Computed values

Within rev-vdW-DF2, ordered Pb3P0.5As1.5 in R-3m (+0.5% biaxial strain parallel to (0001)) is found to have a theoretical E_gap of 0.0 eV.